transition-state theory on RPBE//r²SCAN+rVV10 predicts that the reaction O-Ge(OEt)3* + NH3 → O-Ge(NH2)(OEt)2* + EtOH (co-reactant's ligand exchange; following O-H* + Ge(OEt)4 → O-Ge(OEt)3* + EtOH; the grafted Ge is bonded to one O of the surface) on α-cristobalite SiO2(101) with 4.9 single silanols per nm² (1.63 nm² cell) (remark: r2SCAN+rVV10 missed its lab check on barriers; a higher saddle may lie on the way) has a decadic logarithm of the rate of passage over the barrier (s⁻¹ per empty site) starting from gas at 1 Torr and 100 °C of -7.7, a decadic logarithm of the rate of passage over the barrier (s⁻¹ per empty site) starting from gas at 1 Torr and 200 °C of -5.9, a decadic logarithm of the rate of passage over the barrier (s⁻¹ per empty site) starting from gas at 1 Torr and 300 °C of -4.8, a decadic logarithm of the rate of passage over the barrier (s⁻¹ per empty site) starting from gas at 1 Torr and 400 °C of -4.0, a base-10 log of the elementary-step rate constant, in s⁻¹, from the adsorbed initial state at 100 °C of -1.6 and a base-10 log of the elementary-step rate constant, in s⁻¹, from the adsorbed initial state at 200 °C of 1.1.
transition-state theory on RPBE//r²SCAN+rVV10 gives the etch step (*Ge)3GeF + MeOH(g) → (*Ge)3Ge(OCH3) + HF(g) (MeOH replacing F) on Ge(111) with one F on each top Ge atom (lateral cell area of 1.25 nm²) (remark: r2SCAN+rVV10 missed its lab check on barriers) a log10 of the rate in s⁻¹ at which a free site reacts over the barrier with the gas at 1 Torr, 25 °C of -9.8, a log10 of the rate in s⁻¹ at which a free site reacts over the barrier with the gas at 1 Torr, 250 °C of -5.3 and a log10 of the rate in s⁻¹ at which a free site reacts over the barrier with the gas at 1 Torr, 600 °C of -2.7.
transition-state theory on HSE06-D3(BJ)//r²SCAN+rVV10 with a ωB97M-V cluster correction gives the etch step (*Ge)2(*SiH)Ge• + HCl(g) → (*Ge)2(*SiH)GeCl + H(g) (the dangling bond taking Cl from HCl) on hydrogen-passivated Si0.5Ge0.5(100)-2×1 surface with a single H bonded to every dimer atom (periodic slab with a lateral area of 1.22 nm²) (remark: r2SCAN+rVV10 missed its lab check on barriers; one random arrangement of the alloy; semilocal DFT tends to lower or remove radicals' barriers) a log base 10 of the number of barrier crossings per second per open site from the gas at 25 °C and 1 Torr of -12.6, a log base 10 of the number of barrier crossings per second per open site from the gas at 250 °C and 1 Torr of -5.3, a log base 10 of the number of barrier crossings per second per open site from the gas at 600 °C and 1 Torr of -1.2, a log base 10 of the per-second reaction rate constant of the adsorbed species at 25 °C of -6.3 and a log base 10 of the per-second reaction rate constant of the adsorbed species at 250 °C of 2.2.
transition-state theory on RPBE//r²SCAN+rVV10 predicts that the etch step (*Si)SiF3 + Cl(g) → *Si• + SiClF3(g) (Cl• breaking the last Si-Si back bond; once the site has reacted with 2 F2) on Si(111) with one F on each top Si atom (lateral cell area of 1.15 nm²) (remark: r2SCAN+rVV10 missed its lab check on barriers; an adsorbed atom starts beneath the surface; semilocal DFT tends to lower or remove radicals' barriers; without the halogen atom's spin-orbit coupling) has a log10 of the rate in s⁻¹ at which a free site reacts over the barrier with the gas at 1 Torr, 25 °C of 1.1, a log10 of the rate in s⁻¹ at which a free site reacts over the barrier with the gas at 1 Torr, 250 °C of 2.5 and a log10 of the rate in s⁻¹ at which a free site reacts over the barrier with the gas at 1 Torr, 600 °C of 3.3.
transition-state theory on RPBE//r²SCAN+rVV10 gives the reaction O-H* + AlMe3 → O-AlMe2* + CH4 (first ligand exchange) on 4H-SiC(0001) passivated by one OH per top Si atom (periodic cell with a 0.98 nm² cross section) (remark: r2SCAN+rVV10 missed its lab check on barriers; a lower path may exist; on the hexagonally stacked one of this polytype's two terraces) a decadic logarithm of the rate of passage over the barrier (s⁻¹ per empty site) starting from gas at 1 Torr and 100 °C of -13.2, a decadic logarithm of the rate of passage over the barrier (s⁻¹ per empty site) starting from gas at 1 Torr and 200 °C of -10.7, a decadic logarithm of the rate of passage over the barrier (s⁻¹ per empty site) starting from gas at 1 Torr and 300 °C of -9.0 and a decadic logarithm of the rate of passage over the barrier (s⁻¹ per empty site) starting from gas at 1 Torr and 400 °C of -7.9.
transition-state theory on HSE06-D3(BJ)//r²SCAN+rVV10 gives the etch step (*N)SiF3 + HF(g) → *NH + SiF4(g) (HF breaking the last Si-N back bond, with a neighbouring group of the surface as the proton's relay; once the site has reacted with 2 HF) on a-Si3N4 with 4.3 NH2/nm² and 4.3 NH/nm² (initial d(Si-F) = 1.58, 1.58, 1.58 Å and d(Si-N) = 1.67 Å at the reacting Si, 1.67 Å bond broken, cell area 1.16 nm²) (remark: r2SCAN+rVV10 missed its lab check on barriers; a higher saddle may lie on the way; its edge-sharing tetrahedra may be unusually reactive; one patch of a glass that a learned potential made; one site of one small amorphous model; the surface is metastable, as it has a lower form) a log base 10 of the number of barrier crossings per second per open site from the gas at 250 °C and 1 Torr of -13.8, a log base 10 of the number of barrier crossings per second per open site from the gas at 600 °C and 1 Torr of -7.2, a decimal logarithm of the rate constant for barrier crossing from an intermediate, k in s⁻¹, 25 °C of -28.8, a decimal logarithm of the rate constant for barrier crossing from an intermediate, k in s⁻¹, 250 °C of -10.8 and a decimal logarithm of the rate constant for barrier crossing from an intermediate, k in s⁻¹, 600 °C of -1.2.
transition-state theory on RPBE//r²SCAN+rVV10 gives the reaction NH2* + N2H4 → NHNH2* + NH3 (surface group's replacement) on GaN(10-10) with adsorbed NH2 (one per top Ga) and H (one per top N) (0.99 nm² slab cell) (remark: not checked against measurements; a lower path may exist) a decadic logarithm of the rate per available site in 1/s, from the gas phase over the barrier, at 1 Torr and 100 °C of -27.1, a decadic logarithm of the rate per available site in 1/s, from the gas phase over the barrier, at 1 Torr and 200 °C of -21.2, a decadic logarithm of the rate per available site in 1/s, from the gas phase over the barrier, at 1 Torr and 300 °C of -17.3 and a decadic logarithm of the rate per available site in 1/s, from the gas phase over the barrier, at 1 Torr and 400 °C of -14.5.
transition-state theory on r²SCAN+rVV10 gives the ligand transfer F* + SiF2Cl2 → Cl* + SiF3Cl, which hands Cl to a top Hf atom (originally bonded to 5 F and 3 O) on fluorinated (-111) facet of m-HfO2 carrying 18.3 F per square nanometre (lateral cell area of 1.31 nm²) (remark: this method missed its lab check on barriers; the barrier may be largely the molecule's release from another site; the products lie above the transition state; the starting site has a lower form; the surface is metastable, as it has a lower form) a log10 of the rate in s⁻¹ at which a free site reacts over the barrier with the gas at 1 Torr, 150 °C of -7.2, a log10 of the rate in s⁻¹ at which a free site reacts over the barrier with the gas at 1 Torr, 250 °C of -5.8, a log10 of the rate in s⁻¹ at which a free site reacts over the barrier with the gas at 1 Torr, 350 °C of -4.9, a log10 of the kinetic constant in s⁻¹ for the adsorbed molecule passing over the barrier at 150 °C of -1.2, a log10 of the kinetic constant in s⁻¹ for the adsorbed molecule passing over the barrier at 250 °C of 1.2 and a log10 of the kinetic constant in s⁻¹ for the adsorbed molecule passing over the barrier at 350 °C of 2.9.
transition-state theory on ωB97M-V//r²SCAN+rVV10 predicts that the ligand transfer F* + SnCl4 → Cl* + SnFCl3, which hands Cl to a top Al atom (originally bonded to 3 O and 3 F) on fluorinated α-Al2O3(0001), with 15.3 F per nm² (1.37 nm² cell) (remark: r2SCAN+rVV10 missed its lab check on barriers; a lower path may exist; a surface atom is also pulled from its site; the products lie above the transition state) has a log10 of the rate in s⁻¹ at which a free site reacts over the barrier with the gas at 1 Torr, 150 °C of -26.6, a log10 of the rate in s⁻¹ at which a free site reacts over the barrier with the gas at 1 Torr, 250 °C of -21.1, a log10 of the rate in s⁻¹ at which a free site reacts over the barrier with the gas at 1 Torr, 350 °C of -17.4, a log10 of the kinetic constant in s⁻¹ for the adsorbed molecule passing over the barrier at 150 °C of -19.2, a log10 of the kinetic constant in s⁻¹ for the adsorbed molecule passing over the barrier at 250 °C of -13.0 and a log10 of the kinetic constant in s⁻¹ for the adsorbed molecule passing over the barrier at 350 °C of -8.9.
transition-state theory on RPBE//r²SCAN+rVV10 gives the etch step CH3Cl(g) → CH3 (on 1 Sb) + Cl (on 1 Ga) (CH3Cl breaking its C-Cl bond) on bare (110)-oriented GaSb substrate (periodic slab with a lateral area of 1.58 nm²) (remark: not checked against measurements) a log base 10 of the number of barrier crossings per second per open site from the gas at 25 °C and 1 Torr of -12.0, a log base 10 of the number of barrier crossings per second per open site from the gas at 250 °C and 1 Torr of -5.9 and a log base 10 of the number of barrier crossings per second per open site from the gas at 600 °C and 1 Torr of -2.5.